- α-Al2O3 (R-3c), interstitial As, charge +3, no free-carrier scattering, 1e20 defects/cm³, averaged over directions: PBEsol (partly with r²SCAN force constants) + T-matrix and Boltzmann transport (remark: the same calculation in r2SCAN missed its lab check on dopants that give free carriers; the defect's scattering is probably a little low) phonon heat conductivity at a temperature of 200 K 38.0 W m-1 K-1, phonon heat conductivity at a temperature of 400 K 18.3 W m-1 K-1, phonon heat conductivity at a temperature of 600 K 12.9 W m-1 K-1
- SiH3(NMe2) adsorbed on bare In0.5Ga0.5As(110), intact molecule, surface coverage 0.69 nm^-2: rev-vdW-DF2//r²SCAN+rVV10 (remark: the same calculation in r2SCAN+rVV10 missed its lab check; the alloy is an ordered stand-in) E_ads (negative for stable adsorption) -0.79 eV
- 7 at.% F-doped silica glass (SiOF) modeled as Si36F8O68, reaction Si-F + HBr → Si-Br + HF of one molecule with one Si-F bond, attack at Si bearing 1 F and 3 O, leaving F attached to 1 Si, at one 1.59 Å bond selected for a low-energy TS: rev-vdW-DF2 on r²SCAN+rVV10 geometries (remark: barely checked against measurements; the glass is a bond-switching model; probably about 0.2 eV too low, to judge by coupled cluster on molecules) transition state energy E_TS (referenced to the free gas and pristine glass) 1.30 eV, E_act with respect to the molecule's most favorable state next to the bond 1.49 eV
- elementary step Al(C2H5)3Cl* + TiCl3* → Al(C2H5)2Cl* + Ti(C2H5)Cl3* on the Al-terminated (110) surface of γ-TiAl: RPBE//rev-vdW-DF2 (remark: this method puts whole depositions too far uphill; may include the slab's own magnetism) reaction energy for separately adsorbed reactants and products -0.36 eV
- platinum monogermanide (Pnma), slip along [010] on the (101) plane, interplanar spacing at the slip plane 1.60 Å, lattice parameters b < a < c: LDA on r²SCAN geometries (remark: not checked against measurements) unstable stacking fault energy γ_usf with in-plane relaxation also allowed 607 mJ/m²
- amorphous In-Ga-Zn-O (In:Ga:Zn = 4:2:3), Zn atom (bonded to 4 O; 2.53 Å from the defect) at interstitial H (charge -1; as H on metal; nearest metals Ga at 1.8 Å, In at 1.8 Å, Zn at 2.5 Å, In at 2.8 Å and Ga at 2.8 Å): r²SCAN (remark: such values missed their lab check; a learned potential made the glass; usually not the lowest form at this charge) ⁶⁷Zn C_Q -40.6 MHz, asymmetry parameter η of the electric field gradient tensor 0.48
- amorphous Ga-Zn oxide (Ga:Zn = 1:5), O atom (bonded to 4 Zn; 3.34 Å from the defect) at an O vacancy holding one H (charge +1; as H on metal; the missing O was bonded to 4 Zn; nearest metals Zn at 1.8 Å, Zn at 1.9 Å, Zn at 1.9 Å, Zn at 2.7 Å and Ga at 3.8 Å): HSE06 on r²SCAN geometries (remark: such values missed their lab check; a learned potential made the glass; the sign means little, as η is near 1) C_Q (e²qQ/h) of ¹⁷O 2.08 MHz
- CH3I(ads) on Mo(110): rev-vdW-DF2 (remark: this method missed its lab check) adsorption energy (negative values indicate binding) -1.29 eV, formation energy referenced to gas-phase CH4, HI and H2 -0.64 eV
- amorphous oxide of In and Ga in the atomic ratio 1:2, Ga atom (bonded to 5 O; to 4 O without the defect; 3.50 Å from the defect) at an O vacancy (charge 0; the missing O was bonded to 2 In and 2 Ga; nearest metals Ga at 1.8 Å, In at 1.8 Å, Ga at 2.2 Å, In at 2.8 Å and Ga at 3.5 Å): r²SCAN (remark: not checked against measurements; a learned potential made the glass; includes a lasting rearrangement of the glass; with the core hole its sign may differ) initial-state Ga 1s core-level binding energy shift relative to the Ga average in the defect-free film -0.22 eV, initial-state ΔBE(Ga 1s) vs. the same atom without the defect -0.26 eV
- the gas-phase reaction MoOF4 + C6H5OH → Mo(OC6H5)(OH)F4, second reactant: a molecular model of a phenolic hydroxyl; surface modeled: an oxidised carbon mask, or a resist: ωB97M-V//ωB97X-D3(BJ) (ωB97X-V for some structures) (remark: not checked against measurements) activation enthalpy ΔH‡ at 298 K for the singlet pathway from isolated reactants 99.3 kJ/mol
- pristine Ru(0001), reaction HfCp(NMe2)3 → C11H22HfN3* + H* (by C-H scission; HfCp(NMe2)3 = (cyclopentadienyl)tris(dimethylamido)hafnium) at a full inhibitor layer of C6H6 (bound by C6H6 → C6H6*; 2.5 per nm²), 1.57 nm² supercell, gas pressure 10 Pa: transition-state theory on r²SCAN+rVV10 (remark: not checked against measurements; assumes that the H is carried off; includes a rearrangement of the surface; the inhibitors move aside, over an unknown barrier; with estimated vibrations) lg(r_net / s⁻¹) per site, competing pathways excluded, T = 150 °C -17.2, lg(r_net / s⁻¹) per site, competing pathways excluded, T = 250 °C -15.3, lg(r_net / s⁻¹) per site, competing pathways excluded, T = 350 °C -13.9
- aluminum nitride, N-site Cl, uncharged defect, chlorine relaxed away from the ideal site, mean over crystal directions: r²SCAN + T-matrix and Boltzmann transport (remark: this method missed its lab check; the change in the bonds probably reaches beyond the atoms calculated; rough, as it's largely extrapolated to long waves) lattice thermal conductivity (LTC) with 1 × 10^21 defects/cm^3 at room temperature 27.6 W m-1 K-1
- H-terminated Ge(100)-(2×1) (one H per dimer atom), etch step (*Ge)2(*GeH)GeH + HF(g) → (*Ge)2GeHF + *GeH2 (HF breaking the Ge-Ge dimer bond), simulation box with 1.28 nm² in-plane area: transition-state theory on r²SCAN+rVV10 (remark: this method missed its lab check on barriers) log₁₀[r(1 Torr, 25 °C)/s⁻¹] for reaction from the gas phase (r per free site) -16.7, log₁₀[r(1 Torr, 250 °C)/s⁻¹] for reaction from the gas phase (r per free site) -8.0, log₁₀[r(1 Torr, 600 °C)/s⁻¹] for reaction from the gas phase (r per free site) -3.3, log10 of the elementary-step rate constant in s⁻¹ from the adsorbed state at T = 25 °C -10.7, log10 of the elementary-step rate constant in s⁻¹ from the adsorbed state at T = 250 °C -1.0
- TiSi2 (Fddd), free-standing 0.95 nm diameter [100] nanowire, with a the shortest axis and c the longest, 24 atoms per repeat, as Ti8Si16: PBEsol on rescaled r²SCAN geometries (remark: not checked against measurements; partly reconstructed from the ideal cut) energy per atom relative to the bulk crystal at 0 K 0.802 eV/atom, energy relative to bulk, normalised to the nominal surface area (T = 0 K) 2.19 J m-2
- diamond cubic Si (Fd-3m), Ta on Si's site, charge -1, spin 1, about Td symmetry, nucleus: Si with 4 Si at 2.35 to 2.36 Å, 7.72 Å from the atom with the most spin, mean of 12 alike: HSE06 (remark: the isotropic part lacks core polarization) ²⁹Si Fermi contact term -1.43 MHz, A_dip(²⁹Si) (A∥ = A_iso + 2A_dip) 0.06 MHz
- substitutional tungsten (W_Ga) near the interface in an amorphous SiO2-on-InGaZnO4 stack, both layers amorphous, 6.1 Å deep in a-InGaZnO4, measured from interface 1: HISS (remark: one site in one model; shallow levels aren't counted; includes a wider rearrangement of the stack) energetically favored charge state with the Fermi level at the top of the valence band of amorphous InGaZnO4 3 e, equilibrium charge state at E_F = E_C in a-InGaZnO4 2 e